Crystal	Functional	Remark	Thermodynamic threshold energy at 0 K [eV]
reaction ScBr(g) + e⁻ → Sc⁺(g) + Br⁻(g) + e⁻	CCSD(T)//ωB97X-D3(BJ)	not checked against measurements; a ground state's spin is unsure	6.99
gas-phase dissociative ionization e⁻ + SnCpCl3 → SnCl3⁺ + Cp + 2 e⁻	B2GP-PLYP-D3(BJ)//ωB97X-D3(BJ)	not checked against measurements	11.01